DFT results

| Formula | Space group | System | Theory | Remark | Result | experiment |
|---|---|---|---|---|---|---|
| TiAs | P63/mmc | neutral As vacancy (site 2 of 2), 32-atom cell | GGA-PBEsol | - | DOS near E_F (about ±0.4 eV) 0.584 states/eV per atom | - |
| β-tin nitride | - | (0001)-oriented surface, 3.5 Å film | GGA-PBE | - | computed minimum vertical band gap 1.265 eV | bulk Sn3N4 (γ, spinel, Fd-3m): band gap = 1.55 eV |
| InSc3Ga2N6 | Cm, No. 8 | - | GGA-PBEsol | - | ρ 6.019 g cm⁻³; average nearest-neighbor distance ⟨d_NN⟩ 2.164 Å; a-axis length 16.24 Å; cell length b 3.131 Å; c-axis lattice parameter 5.424 Å; interaxial angle β in the conventional cell 108.7 ° | - |
| rock-salt lead selenide | Fm-3m, No. 225 | V(Pb)^{×}, 32-atom cell, Pb-rich | LAK | doubtful: it includes the strain energy of another functional's geometry | defect formation enthalpy ΔH_f 2.9 eV | - |
| hexagonal cadmium sulfide | - | (11-20)-oriented surface, 8.2 Å film | GGA-PBE | - | ionisation energy 6.1 eV | CdS (P63mc): ionisation energy = 7.21 eV |
| MoGe2 (molybdenum digermanide) | Pnma, No. 62 | (100)-oriented surface, 12.6 Å film | GGA-PBEsol | - | vacuum work function 4.9 eV | - |
| HfZrN2 | Pmma | - | GGA-PBEsol | - | a-axis length 5.413 Å; cell length b 3.144 Å; c-axis lattice parameter 5.444 Å | - |
| ordered Hf0.5Zr0.5H2 | Imma, No. 74 | Ta(Zr) (site 2 of 2), 1 in 4 | r²SCAN | - | DOS near E_F (about ±0.4 eV) 0.248 states/eV per atom | - |